compound & case & method & remark & band position with Morse anharmonic correction [cm⁻¹] \\
\hline
surface-hydroxylated α-Al$_2$O$_3$(0001) with bridge-bonded OH at an areal density of 15.3 nm⁻² & band of the O-H stretch of hydrogen-bonded OH bonded to Hf (one mode per cell) at the reacting site after the step O-H* + O-Hf(OH)3* → (O)2Hf(OH)2* + H2O (earlier: HfCl4 binds at O-H and loses Cl as HCl, then H2O replaces the grafted group's Cl with OH, releasing HCl (three times)), 1.4 nm² surface cell & r²SCAN+rVV10 & such values missed their lab check in r2SCAN+rVV10; the product may have lower forms; rough for a hydrogen-bonded group & 3540 \\
a-SiO$_2$ terminated by OH at an areal density of 4.1 nm⁻² & band of the O-H stretch of hydrogen-bonded OH bonded to Si (the higher in wavenumber of 2 such; one mode per cell) at the reacting site before the step (O)2Hf(NEtMe)2* + H2O → (O)2Hf(NEtMe)(OH)* + HNEtMe (earlier: Hf(NEtMe)4 binds at O-H and loses NEtMe as HNEtMe, then the grafted group loses NEtMe as HNEtMe to another O-H), 1.5 nm² surface cell & r²SCAN+rVV10 & such values missed their lab check in r2SCAN+rVV10; one small patch, and a learned potential made the glass; rough for a hydrogen-bonded group & 3370 \\